Computed values

We ran HISS+SOC on a sheet of W4MoS6Te4 (space group Cm) (2 layers) (remark: doubtful) and found that its electron affinity χ is 3.40 eV.

We ran r²SCAN on a (010) slab of Li2TlCl3 (space group No. 71) (5.1 Å slab) and found that its electron affinity χ is 2.22 eV.